alpha-alumina, vanadium on the Al site, isotropic average, defect density 1e20 cm-3, -1 charge state, 3 unpaired spins, electron-phonon scattering not included by r2SCAN + T-matrix and Boltzmann transport (remark: this method missed its lab check on dopants that give free carriers; leaves out scattering by the defect's spin or reorientation) => lattice thermal conductivity at 300 K (with only the defect's mass change) 37.2 W/(m K)
amorphous 4:1:1 indium-gallium-zinc oxide, O atom (bonded to 3 In and 1 Zn; 3.18 Å from the defect) at interstitial H (charge -1; as a hydroxyl; nearest metals Zn at 2.5 Å, In at 2.8 Å, In at 2.8 Å, Ga at 3.0 Å and Ga at 3.1 Å) by LAK on r2SCAN geometries (remark: such values missed their lab check; a learned potential made the glass; it may ionize in a larger cell; metals trap two of the electrons, and in HSE06 such forms are almost never as stable as charge +1) => quadrupole coupling C_Q of ¹⁷O -1.79 MHz
wurtzite zinc oxide (space group P6$_3$mc, No. 186), Cl$_\text{i}$ by DFT-r2SCAN => Bader charge of the Cl atom (defect charge +1) 0.08 e, Bader charge of the Cl atom (defect charge 0) -0.50 e, Bader charge of the Cl atom (defect charge -1) -0.67 e
an isolated pair of neutral He and Mo atoms, lowest electronic state found, spin-unrestricted by scalar-relativistic r2SCAN => net number of unpaired spins (1.3 Å apart) 4, net number of unpaired spins (1.4 Å apart) 6, net number of unpaired spins (1.5 Å apart) 6, net number of unpaired spins (1.6 Å apart) 6, net number of unpaired spins (1.8 Å apart) 6, net number of unpaired spins (2 Å apart) 6
In/Nb co-substituted HfO$_2$ (monoclinic, P21/c) with cation fractions of 3.12% and 3.12%, respectively, fully relaxed Hf$_{30}$InNbO$_{64}$ supercell, one special quasi-random structure by r2SCAN+rVV10 (remark: not checked against measurements) => shortest edge of the pseudocubic cell 5.088 Å, middle edge of the pseudocubic cell 5.182 Å, longest edge of the pseudocubic cell 5.259 Å
diamond cubic Si (space group Fd-3m), Zn on Si's site next to a vacancy of Si, charge -2, spin 1, about C3v symmetry by DD-PBE0 on HSE06 geometries => net spin on all the Si atoms 1.98 electrons, net spin on all the Zn atoms 0.02 electrons
lone Zn atom on substrate-free pristine single-layer graphene by RPBE on r2SCAN+rVV10 geometries (remark: not checked against measurements) => barrier to pass through the sheet from where it lands 10.25 eV
hydroxylated monoclinic HfO2(-111), with 2.3 terminal OH and 2.3 bridging OH per nm², band of the antisymmetric deformation of CH3 bonded to O (6 modes per cell) at the reacting site after the step O-H* + Hf(OMe)4 → O-Hf(OMe)3* + MeOH, 1.3 nm² cell by DFT-PBEsol (remark: such values missed their lab check in r2SCAN+rVV10; the product may have lower forms) => harmonic wavenumber (intensity-weighted mean) 1425 cm-1
ScAl7N8 (space group Cm), Be on Sc's site, an ordered alloy by DFT-r2SCAN => distance from the Be atom to its nearest neighbour, N (charge 0) 1.72 Å, displacement of the Be atom from the lattice site (charge 0) 0.32 Å
amorphous 1:1:4 indium-gallium-zinc oxide, O atom (bonded to 1 In and 3 Zn; 2.98 Å from the defect) at an O vacancy holding one H (charge -1; as H on metal; the missing O was bonded to 1 In and 2 Zn; nearest metals Zn at 1.9 Å, Zn at 1.9 Å, In at 2.5 Å, Zn at 3.0 Å and Ga at 3.1 Å) by DFT-r2SCAN (remark: such values missed their lab check; a learned potential made the glass; metals trap two of the electrons, and in HSE06 such forms are almost never as stable as charge +1; includes a lasting rearrangement of the glass) => quadrupole coupling C_Q of ¹⁷O 3.81 MHz, field-gradient asymmetry η 0.33
diffusion of the Ti self-interstitial along the coincidence interface of C54 TiSi2(001) with Si-terminated 3C-SiC(111), surface cells 3:7, twist θ = 10.7°, ε(SiC) = 1.6% and 1%, a < b < c by RPBE (remark: the same calculation in r2SCAN missed its lab check; an idealized interface; may depend on the cell's width; the defect's lowest form includes an antisite, and might come apart; not relaxed in its magnetic state) => segregation energy from the same defect in bulk TiSi2 (negative if bound) -2.12 eV
splitting of SiCl$_2$CH$_3$* into co-products CH$_3$* and SiCl$_2$* on the (111) face of copper by harmonic transition-state theory on r2SCAN+rVV10//rev-vdW-DF2 (remark: the same calculation in rev-vdW-DF2 missed its lab check on barriers) => log10 of the forward rate constant in s⁻¹ (200 °C) -0.9, log10 of the forward rate constant in s⁻¹ (300 °C) 1.4, log10 of the forward rate constant in s⁻¹ (400 °C) 3.1, log10 of the backward rate constant in s⁻¹ (300 °C, per site at unit coverages) 8.4
amorphous In$_2$O$_3$, O atom (bonded to 3 In; 3.03 Å from the defect) (the lower in coupling of 2 such) at an O vacancy (charge 0; the missing O was bonded to 4 In; nearest metals In at 1.6 Å, In at 1.8 Å, In at 2.2 Å, In at 2.5 Å and In at 3.6 Å) by LAK on r2SCAN geometries (remark: such values missed their lab check; a learned potential made the glass) => quadrupole coupling C_Q of ¹⁷O 3.32 MHz
monoclinic gallium oxide, Li$_\text{Ga}$, at the Ga site with 4 O neighbors (average distance 1.84 Å), spin moment 1 μB in the -1 charge state and 0 μB in the -2 charge state, with the -2 charge state in a metastable structure by DD-r2SCAN (remark: the host also self-traps holes; such barriers missed their lab check, and real ones can be far lower) => Marcus capture barrier (hole capture at charge -2) 0.25 eV
amorphous SiO$_2$/monolayer MoS$_2$ stack, model's 78 O atoms bonded to two Si in the amorphous SiO2 in a stack by PBEsol on HSE06+D3(BJ) geometries (remark: atoms' shifts narrowly missed their lab check; one small model of the interface) => mean initial-state O 1s binding-energy shift (relative to the mean line inside the amorphous SiO2) 0.00 eV, lowest initial-state O 1s binding-energy shift (relative to the mean line inside the amorphous SiO2) -0.29 eV, highest initial-state O 1s binding-energy shift (relative to the mean line inside the amorphous SiO2) 0.28 eV
substitutional N at the O site in low-density amorphous InGaZnO$_4$ (ρ = 4.75 g/cm³), O site originally coordinated by Ga (1.82 Å) and two In (2.15, 2.16 Å), E$_F$ at the CBM, referenced to ½N$_2$ and ½O$_2$ by DD-PBE0 (remark: a learned potential made the glass; not checked against measurements, and a related check on crystals missed; a single hole may be bound too weakly; one site in one model) => formation energy (charge 0) 4.56 eV
gaseous RuO3F, name: fluorotrioxoruthenium by PBE0-D3(BJ)//ωB97X-D3(BJ) (remark: not checked against measurements; the double hybrid and the other functionals disagree) => vertical ionization energy 10.82 eV, adiabatic ionization energy 10.46 eV, anion vertical detachment energy 3.82 eV
Rh (space group Fm-3m), N migration by the interstitial mechanism, path: the lowest for long-range travel by DFT-PBEsol => migration barrier 1.41 eV
an adlayer of OH on Al-terminated θ-CuAl2(001), 1.46 nm² cell by rev-vdW-DF2 (remark: not checked against measurements) => mean formation energy per adsorbate (0.7 per nm², against H2O(g) and H2(g)) -1.49 eV
borosilicate glass (Si$_{30}$B$_8$O$_{72}$ model, Si:B = 15:4), reaction B-O + H2O → B-OH + H-O of one molecule with one B-O bond, for cleavage of an individual 1.37 Å B–O bond chosen for a low-lying transition state, target B bearing 3 O, departing O shared by 1 B and 1 Si, bridging angle 124° by rev-vdW-DF2 on r2SCAN+rVV10 geometries (remark: the same calculation in r2SCAN+rVV10 missed its lab check on reaction energies; the glass is a bond-switching model) => reaction energy (from the free gas and the empty glass, negative if favourable) -0.51 eV
the reaction SiCl3* → SiCl2* + Cl* on Si-terminated tetragonal WSi2(112) by harmonic transition-state theory on optB88-vdW//rev-vdW-DF2 (remark: the same calculation in rev-vdW-DF2 missed its lab check on barriers) => log10 of the forward rate constant in s⁻¹ (200 °C) 8.8, log10 of the forward rate constant in s⁻¹ (300 °C) 9.4, log10 of the forward rate constant in s⁻¹ (400 °C) 9.8, log10 of the backward rate constant in s⁻¹ (300 °C, per site at unit coverages) 6.5
dimerized Si$_{0.5}$Ge$_{0.5}$(100)-(2×1) with all dimer atoms singly capped by hydrogen, etch step (*Ge)(*GeH)(*Si)SiH + H(g) → (*Ge)(*GeH)SiH2 + *Si• (H• breaking the Si-Si back bond), at a site with one Si that starts bonded to H at 1.49, Si at 2.36, Ge at 2.40 and Ge at 2.45 Å, whose 2.36 Å bond breaks, 1.22 nm² cell by r2SCAN+rVV10 (remark: one random arrangement of the alloy) => change in the cell's outward dipole (with the products adsorbed, from the surface before the step) -0.03 e Å
cubic Au$_3$Cd intermetallic (space group Pm$\bar{3}$m, No. 221) by DFT-HSE06 (remark: not checked against measurements) => product ρλ of resistivity and mean free path (constant mean free path) 8.89 ×10⁻¹⁶ Ω m²
CHCCHCC* dissociation to CCCHCC* + H* on the NiAl(110) surface exposing both Al and Ni by rev-vdW-DF2 => C-H distance in the transition state (breaking bond) 1.62 Å, magnitude of the transition state's imaginary frequency (rigid slab) 811 cm-1, net Bader charge on the adsorbate in the transition state -2.27 e, zero-point correction to the forward barrier -0.15 eV